Calculated properties

At the DFT-HSE06 level, cobalt phosphoselenide (CoPSe) in P2_1/c shows a computed smallest direct gap of 1.576 eV and a harmonic mean of the directional hole effective masses of 0.325 mₑ. According to HISS, the (001) surface plane of germanium dioxide (GeO2) in C2/m (film thickness 10.5 Å) (remark: doubtful: it includes the strain energy of another functional's geometry) has a surface formation energy of 0.67 J m-2. At the DFT-r2SCAN level, the (010) surface plane of Sc2Ge2Se5 in Cm (film thickness 5.5 Å) shows a surface formation energy of 0.20 J m-2. At the DFT-r2SCAN level, Zr_Al in RuAl2 in Fddd (1 in every 16 substituted) shows a unit-cell parameter a of 4.756 Å, a cell length b of 8.032 Å, a unit-cell parameter c of 8.925 Å, a doped-site bond distance d_avg, averaged over the 10 nearest neighbours of 2.752 Å and a relative change in volume per atom of 3.353 %.